r2SCAN+rVV10 run on CaZn2AlSi(100) surface (I-4m2, No. 119), 8.0 Å thick film (remark: doubtful) finished: near-Fermi-level density of states (DOS, window half-width ≈ 0.2 eV) = 0.353 states/eV per atom
r2SCAN+SOC run on ordered Mg0.8Zn0.2Ag (P4/mmm, No. 123) finished: near-Fermi-level density of states (DOS, window half-width ≈ 0.2 eV) = 0.248 states/eV per atom
GGA-PBEsol run on Hf3NbCN2(010) surface (Imm2, No. 44), 4.5 Å thick film finished: near-Fermi-level density of states (DOS, window half-width ≈ 0.2 eV) = 0.438 states/eV per atom
LDA run on In2GaTe2Se (I4mm) finished: near-Fermi-level density of states (DOS, window half-width ≈ 0.2 eV) = 0.471 states/eV per atom
r2SCAN+rVV10 run on Zr4CoPt(100) surface (I422, No. 97), 13.0 Å thick film finished: near-Fermi-level density of states (DOS, window half-width ≈ 0.2 eV) = 1.165 states/eV per atom
SOGGA run on IrRh3(110) surface (Pmmm, No. 47), 4.4 Å thick film (remark: doubtful) finished: near-Fermi-level density of states (DOS, window half-width ≈ 0.2 eV) = 1.654 states/eV per atom
r2SCAN+rVV10 run on NiSn(10-11) surface (P6/mmm, No. 191), 5.2 Å thick film finished: near-Fermi-level density of states (DOS, window half-width ≈ 0.2 eV) = 0.533 states/eV per atom
GGA-PBEsol run on iron monoaluminide (FeAl) (Imma, No. 74), (010) slab, 8.0 Å thick film finished: near-Fermi-level density of states (DOS, window half-width ≈ 0.2 eV) = 0.831 states/eV per atom, spin polarisation in the vicinity of the Fermi level = -37.25 %, maximum local spin moment = 2.149 μB
BEEF-vdW run on CsCl-type SmRh finished: near-Fermi-level density of states (DOS, window half-width ≈ 0.2 eV) = 5.497 states/eV per atom, average Fermi velocity = 0.914 10⁵ m/s, spin polarisation in the vicinity of the Fermi level = 90.27 %, maximum local spin moment = 5.430 μB
r²SCAN run on Mg2Pd2In3 (C2/m), (100) surface, 9.1 Å film finished: near-Fermi-level density of states (DOS, window half-width ≈ 0.2 eV) = 0.367 states/eV per atom
HSE run on VMo11, (001) film, about 13 Å thick ({110} on the underlying cubic axes) finished: near-Fermi-level density of states (DOS, window half-width ≈ 0.2 eV) = 0.500 states/eV per atom
GGA-PBEsol run on V4Fe5Al (P4/mmm), (110) surface, 4.0 Å film (remark: doubtful) finished: near-Fermi-level density of states (DOS, window half-width ≈ 0.2 eV) = 1.144 states/eV per atom, spin polarisation in the vicinity of the Fermi level = -22.24 %, maximum local spin moment = 0.864 μB
GGA-PBEsol run on CaPd2InGa(100) surface (P4/nmm, No. 129), 4.3 Å thick film finished: near-Fermi-level density of states (DOS, window half-width ≈ 0.2 eV) = 0.488 states/eV per atom
HSE run on Ru2CoAl3(100) surface (P4/nmm, No. 129), 6.2 Å thick film finished: near-Fermi-level density of states (DOS, window half-width ≈ 0.2 eV) = 0.280 states/eV per atom, spin polarisation in the vicinity of the Fermi level = 23.25 %, maximum local spin moment = 1.767 μB
r²SCAN run on MgGa2, (0001)-oriented film, about 10 Å thick, with indium in place of the outermost gallium (remark: doubtful) finished: near-Fermi-level density of states (DOS, window half-width ≈ 0.2 eV) = 0.368 states/eV per atom
GGA-PBEsol run on Ti3Mo3Ge2Si(10-10) surface (P-62m, No. 189), 12.0 Å thick film finished: near-Fermi-level density of states (DOS, window half-width ≈ 0.2 eV) = 0.816 states/eV per atom